With r2SCAN+D4, we obtain for Pt3GeC32S16F48 in P-1 a magnetization M of 0.0 Bohr magnetons per atom.

Calculations on CaMn4Si5O15 in P-1 with r2SCAN+U yield a magnetization M of 0.0 Bohr magnetons per atom.

With r²SCAN, we obtain for Ni3IrGe2 in Pmc21 a magnetization M of 0.0 Bohr magnetons per atom.

With r2SCANh, we obtain for CaMg8Cd4Zn3S16 in I-4m2 a magnetization M of 0.0 Bohr magnetons per atom.

Calculations on Rb2TiW3O12 in R-3m with r²SCAN yield a magnetization M of 0.0 Bohr magnetons per atom.

With r²SCAN, we obtain for HfZr4O in C2/c a magnetization M of 0.0 Bohr magnetons per atom.

Calculations on Sr2Ni9Sn in Cmmm with r²SCAN (remark: the magnetic order is undecided) yield a magnetization M of 0.2 Bohr magnetons per atom.

With r²SCAN, we obtain for Y5CuTe4 in I4/m a magnetization M of 0.0 Bohr magnetons per atom.

Calculations on K2HoWO4(PO4) in Ibca with r²SCAN (remark: 4f moments left out) yield a magnetization M of 0.0 Bohr magnetons per atom.

Calculations on La5Mo2O12 in C2/m with r2SCAN+rVV10 (remark: the magnetic order is undecided) yield a magnetization M of 0.1 Bohr magnetons per atom.

Calculations on YCr(BO3)2 in R-3 with r2SCAN+U+rVV10 (remark: the magnetic order is undecided) yield a magnetization M of 0.3 Bohr magnetons per atom.

With r2SCAN+rVV10, we obtain for BiZnO3 in R3 a magnetization M of 0.0 Bohr magnetons per atom.

With HSE, we obtain for Ca2Mn3O8 in C2/m a magnetization M of 0.0 Bohr magnetons per atom.

With r2SCAN+rVV10, we obtain for HgP in C2/m a magnetization M of 0.0 Bohr magnetons per atom.

Calculations on Pb5Ti5O14 in P1 with r2SCAN+U yield a magnetization M of 0.0 Bohr magnetons per atom.

With r2SCAN+rVV10, we obtain for Sc5SiTe5 in C2/m a magnetization M of 0.0 Bohr magnetons per atom.

Calculations on Ca5Zn3 in I4/mcm with r²SCAN (remark: the magnetic order is undecided) yield a magnetization M of 0.1 Bohr magnetons per atom.

With r2SCAN+U, we obtain for Ga2V3O8 in C2/c (remark: the magnetic order is undecided) a magnetization M of 0.1 Bohr magnetons per atom.

With r2SCAN+rVV10, we obtain for alpha-Si3N4 in P31c a magnetization M of 0.0 Bohr magnetons per atom.

With rev-vdW-DF2, we obtain for NbSeS in R3m a magnetization M of 0.0 Bohr magnetons per atom.

Calculations on HfSnO4 in P2/c with PBE0 yield a magnetization M of 0.0 Bohr magnetons per atom.

Calculations on YZr15Si16 in Cm with r²SCAN yield a magnetization M of 0.0 Bohr magnetons per atom.

With r²SCAN, we obtain for Bi15InV16O64 in I-4m2 a magnetization M of 0.0 Bohr magnetons per atom.

With r2SCAN+rVV10, we obtain for tetragonal double perovskite Sr2GaSbO6 a magnetization M of 0.0 Bohr magnetons per atom.

Calculations on LiLa2S3 in Pnma with r²SCAN (remark: the magnetic order is undecided) yield a magnetization M of 0.1 Bohr magnetons per atom.

With r²SCAN, we obtain for Fe3GaSi2 in P212121 a magnetization M of 0.7 Bohr magnetons per atom.

Calculations on In3Te2Se in I4/mmm with r2SCAN+rVV10 yield a magnetization M of 0.0 Bohr magnetons per atom.

Calculations on Si64C in Cmm2 with r²SCAN yield a magnetization M of 0.0 Bohr magnetons per atom.

Calculations on MgPt6Al8 in R-3 with r²SCAN yield a magnetization M of 0.0 Bohr magnetons per atom.

With HSEsol, we obtain for Sn2Te2Se in Pnma a magnetization M of 0.0 Bohr magnetons per atom.

With HSE, we obtain for BaSr7Al12O24Se2 in R3m a magnetization M of 0.0 Bohr magnetons per atom.

Calculations on Cs24Pr7CrO24 in Cm with GGA-PBEsol (remark: 4f moments left out) yield a magnetization M of 0.0 Bohr magnetons per atom.